r²SCAN gives Cu2 Mg1 O4 (Fd3̄m) a field gradient Vzz (Cu) of -0.97 ×10²¹ V/m², a field gradient's asymmetry (Cu) of 0.00, a quadrupole coupling size (Cu) of 5.18 MHz, a highest NQR line (Cu) of 2.59 MHz, a field gradient Vzz (Mg) of 0.00 ×10²¹ V/m² and a field gradient Vzz (O) of -1.66 ×10²¹ V/m². r2SCAN+rVV10 predicts that Cs2 Pa1 Pu2 Se6 (C2/m) has a field gradient Vzz (Cs) of -10.4 ×10²¹ V/m², a field gradient's asymmetry (Cs) of 0.07, a quadrupole coupling size (Cs) of 0.867 MHz and a highest NQR line (Cs) of 0.186 MHz. r²SCAN predicts that Al8 Pd4 Y1 (I4/mmm) has a field gradient Vzz (Y) of 1.78 ×10²¹ V/m² and a field gradient's asymmetry (Y) of 0.00. r2SCAN+rVV10 predicts that Ga1 Se5 Sr2 Te1 (Cmc2₁) has a field gradient Vzz (Ga) of -4.61 ×10²¹ V/m², a field gradient's asymmetry (Ga) of 0.21, a quadrupole coupling size (Ga) of 19.0 MHz, a highest NQR line (Ga) of 9.59 MHz, a field gradient Vzz (Te) of -52.6 ×10²¹ V/m² and a field gradient's asymmetry (Te) of 0.02. r²SCAN gives S5 Y2 Zr1 (Pnma) a field gradient Vzz (Y) of 3.58 ×10²¹ V/m², a field gradient's asymmetry (Y) of 0.80, a field gradient Vzz (Zr) of 4.31 ×10²¹ V/m², a field gradient's asymmetry (Zr) of 0.97, a quadrupole coupling size (Zr) of 18.3 MHz and a highest NQR line (Zr) of 4.88 MHz. r²SCAN predicts that Ba1 Eu1 Sn1 (Pnma) has a field gradient Vzz (Ba) of 6.55 ×10²¹ V/m², a field gradient's asymmetry (Ba) of 0.47, a quadrupole coupling size (Ba) of 37.4 MHz, a highest NQR line (Ba) of 19.4 MHz, a field gradient Vzz (Eu) of 2.92 ×10²¹ V/m² and a field gradient's asymmetry (Eu) of 0.08. r2SCAN+rVV10 gives C₁₄H₁₉NO₃ (Cc) a field gradient Vzz (N) of -6.93 ×10²¹ V/m², a field gradient's asymmetry (N) of 0.28, a quadrupole coupling size (N) of 3.42 MHz and a highest NQR line (N) of 2.81 MHz. r²SCAN predicts that LaAgAl2Si (Imm2) has a field gradient Vzz (Si) of 1.09 ×10²¹ V/m² and a field gradient's asymmetry (Si) of 0.54.